Calculated properties

TiSiC2 in P3m1, +3% biaxial strain in the (0001) plane, other dimensions held | HSE | theoretical Eg: 1.97 eV